First-principles data

CuSrAs in P-6m2, No. 187 | DFT (LDA) (remark: doubtful: it includes the strain energy of another functional's geometry) | heat of formation -0.81 eV atom⁻¹
Sn4ZrS2Se8 in Cm, No. 8, nanosheet, 1L | rVV10 | calculated minimum direct energy gap 0.551 eV
Hf3Te2 in I4/mmm, No. 139, Ti_Hf (10-fold site), doped with 6.67% titanium | HSE06+D3(BJ) | N(E) within ~0.4 eV of EF 0.396 states/eV per atom
Zn2Ni2Ca3Sb4 in P-3m1, No. 164 | r2SCAN+SOC | N(E) within ~0.4 eV of EF 0.521 states/eV per atom